DFT results

| formula | symmetry | system | theory | remark | result |
|---|---|---|---|---|---|
| SrCuAs | P63/mmc, hexagonal | conduction electrons | HSE06+SOC | - | Seebeck coefficient at 900 K and a carrier concentration of 1e+18 cm⁻³ 105 uV/K; Seebeck coefficient at 900 K and a carrier concentration of 1e+19 cm⁻³ -218 uV/K; Seebeck coefficient at 900 K and a carrier concentration of 1e+20 cm⁻³ -331 uV/K; Seebeck coefficient at 900 K and a carrier concentration of 1e+21 cm⁻³ -158 uV/K |
| Sr8CaP6 | R-3, rhombohedral | conduction electrons | HSE06+SOC | - | maximum power factor divided by relaxation time at room temperature 5.4 ×10¹⁰ W/(m K² s); maximum power factor divided by relaxation time at 600 K 14 ×10¹⁰ W/(m K² s); maximum power factor divided by relaxation time at 900 K 24 ×10¹⁰ W/(m K² s) |
| NaHF2 | R-3m, rhombohedral | holes in the valence band | r2SCAN+SOC | The holes are so heavy that they may hop rather than move in bands, which the calculation assumes | Seebeck coefficient at 900 K and a carrier concentration of 1e+18 cm⁻³ 960 uV/K; Seebeck coefficient at 900 K and a carrier concentration of 1e+19 cm⁻³ 762 uV/K; Seebeck coefficient at 900 K and a carrier concentration of 1e+20 cm⁻³ 563 uV/K; Seebeck coefficient at 900 K and a carrier concentration of 1e+21 cm⁻³ 365 uV/K |
| FeGa3 | P42/mnm, tetragonal | - | r²SCAN | - | Fe rms displacement ⟨u²⟩^(1/2) per Cartesian component at 0 K 3.6 pm; Fe rms displacement ⟨u²⟩^(1/2) per Cartesian component at room temperature 5.9 pm; Ga rms displacement ⟨u²⟩^(1/2) per Cartesian component at 0 K 4.3 pm; Ga rms displacement ⟨u²⟩^(1/2) per Cartesian component at room temperature 8.6 pm |
| YPSe3S | P-1, triclinic | - | r2SCAN+rVV10 and r2SCAN | - | ⟨ħω_LO⟩ 26 meV |
| SnP2O7 | P-1 | holes | HSE06+SOC | The holes are so heavy that they may hop rather than move in bands, which the calculation assumes | Seebeck coefficient at 900 K and a carrier concentration of 1e+18 cm⁻³ 847 uV/K; Seebeck coefficient at 900 K and a carrier concentration of 1e+19 cm⁻³ 649 uV/K; Seebeck coefficient at 900 K and a carrier concentration of 1e+20 cm⁻³ 450 uV/K; Seebeck coefficient at 900 K and a carrier concentration of 1e+21 cm⁻³ 253 uV/K |
| langasite-type Sr3Al3NbSi2O14 | - | holes in the valence band | HSE06+SOC | - | Seebeck coefficient at room temperature and a carrier concentration of 1e+18 cm⁻³ 751 uV/K; Seebeck coefficient at room temperature and a carrier concentration of 1e+19 cm⁻³ 552 uV/K; Seebeck coefficient at room temperature and a carrier concentration of 1e+20 cm⁻³ 354 uV/K; Seebeck coefficient at room temperature and a carrier concentration of 1e+21 cm⁻³ 150 uV/K |
| PdPtAuIn | Pmmm, orthorhombic | - | PBEsol+SOC | - | ħω_ph at 50% of cumulative ρ(77 K) 10 meV |
| hexagonal NiSe | - | at 600 K | r²SCAN | - | frequency at 50% cumulative lattice thermal conductivity for 100 nm grains 100 1/cm; frequency at 90% cumulative lattice thermal conductivity for 100 nm grains 163 1/cm |
| Y2PdO4 | Pbca, orthorhombic | at 600 K | r²SCAN | - | median vg (heat carriers, lowest-κ direction) 2.5 km s⁻¹; median phonon scattering time for heat-carrying modes in the direction of poorest heat conduction 3.5 ps |
| YRh3B2 | P6/mmm, hexagonal | - | r²SCAN | - | wavenumber shift per unit pressure of the highest-lying mode 5.7 cm-1/GPa; Grüneisen constant of the highest-frequency vibration 2.18; minimum mode Grüneisen parameter for frequencies at or above 50 cm-1 0.2; bulk modulus B 225 GPa |
| BaAl(BO3)F2 | P-62c, hexagonal | - | r²SCAN | - | Ba phonon band center 96 1/cm; Al phonon band center 464 1/cm; B phonon band center 915 1/cm; O phonon band center 530 1/cm; F phonon band center 279 1/cm |
| FeSi | Pm-3m, cubic | at 300 K | r²SCAN | - | ω at 50% κph accumulation 230 1/cm; ω at 90% κph accumulation 313 1/cm |
| Ba2SrO3 | Fddd | - | r²SCAN | - | high-frequency dielectric constant ε∞ 3.79; ε_ion 33.9; refractive index (RI) 1.95; Δn 0.003; optical reflectivity at photon energies below Eg 0.103; electronic polarizability volume 13.7 Å³ per formula unit |
| double perovskite Sr2InTaO6 | - | conduction electrons | r2SCAN+SOC | - | maximum power factor divided by relaxation time at room temperature 7.6 ×10¹⁰ W/(m K² s); maximum power factor divided by relaxation time at 600 K 16 ×10¹⁰ W/(m K² s); maximum power factor divided by relaxation time at 900 K 18 ×10¹⁰ W/(m K² s) |
| Sr2Zn2O2TeSe | P3m1, trigonal | holes in the valence band | r2SCAN+SOC | - | Seebeck coefficient at room temperature and a carrier concentration of 1e+18 cm⁻³ 424 uV/K; Seebeck coefficient at room temperature and a carrier concentration of 1e+19 cm⁻³ 226 uV/K; Seebeck coefficient at room temperature and a carrier concentration of 1e+20 cm⁻³ 53 uV/K |
| AgIn2SbTe2 | Cmc21 | electrons | r2SCAN+SOC | The undoped crystal's own electrons and holes change the coefficient by 10 μV/K or more up to 10¹⁸ per cm³ at 600 K and up to 10¹⁹ at 900 K, and the second set's often at heavier doping and lower temperature too. Those values hang on the gap, and on giving electrons and holes the same relaxation time. r2SCAN usually makes a gap too narrow. HSE06 gives these bands a gap of 0.35 eV | peak τ-scaled power factor σS²/τ at room temperature under the constraint abs(S) ≥ 100 μV K⁻¹ 1.1 ×10¹⁰ W/(m K² s) |
| α-Na2S2 | - | - | r2SCAN+SOC | The undoped crystal's own electrons and holes change the coefficient by 10 μV/K or more up to 10¹⁸ per cm³ at 900 K, and the second set's often at heavier doping and lower temperature too. Those values hang on the gap, and on giving electrons and holes the same relaxation time. r2SCAN usually makes a gap too narrow. HSE06 gives these bands a gap of 1.89 eV | intrinsic electron or hole concentration at 600 K 1.7e+15 per cm³; intrinsic electron or hole concentration at 900 K 1.7e+17 per cm³ |
| AsTeSe2 | P1, triclinic | - | r2SCAN+SOC | The undoped crystal's own electrons and holes change the coefficient by 10 μV/K or more up to 10¹⁸ per cm³ at 900 K, and the second set's often at heavier doping and lower temperature too. Those values hang on the gap, and on giving electrons and holes the same relaxation time. r2SCAN usually makes a gap too narrow. HSE06 gives these bands a gap of 1.35 eV | intrinsic σ/τ at 600 K 0.00054 ×10¹⁸ per Ω m s; intrinsic σ/τ at 900 K 0.022 ×10¹⁸ per Ω m s |
| NaYO2 | C2/c, monoclinic | conduction electrons | r2SCAN+SOC | - | Seebeck coefficient at 600 K and a carrier concentration of 1e+18 cm⁻³ -674 uV/K; Seebeck coefficient at 600 K and a carrier concentration of 1e+19 cm⁻³ -476 uV/K; Seebeck coefficient at 600 K and a carrier concentration of 1e+20 cm⁻³ -282 uV/K; Seebeck coefficient at 600 K and a carrier concentration of 1e+21 cm⁻³ -115 uV/K |
| PbB5O7F3 | Cmc21, orthorhombic | - | r²SCAN | - | elastic constant C11 187 GPa; elastic constant C12 5.5 GPa; elastic constant C13 23.0 GPa; elastic constant C22 69.6 GPa; elastic constant C23 9.2 GPa; elastic constant C33 52.8 GPa |
| Zr4Zn2O | C2/m, monoclinic | - | r²SCAN | - | superconducting gap parameter Δ 0.99 meV; relative width of the superconducting gap distribution 47 %; λL 73 nm; coherence length 37 nm; Sommerfeld constant γ including the electron-phonon factor (1 + λ) 26 mJ/(K² mol of formula units); N_↑(EF) + N_↓(EF) 0.88 per eV per atom |
| CsSi(P2O7)F | P21, monoclinic | at 600 K | r²SCAN | - | lattice thermal conductivity κL of an individual 100 nm crystallite along the a axis 2.2 W m⁻¹ K⁻¹; intragranular κ_lat along the b axis (grain size 100 nm) 1.1 W m⁻¹ K⁻¹; lattice thermal conductivity along the c axis within a single 100 nm grain 0.51 W m⁻¹ K⁻¹ |
| TbBS3 | Pna21 | - | r²SCAN | without LO-TO splitting | highest optical phonon frequency at Γ 881 1/cm |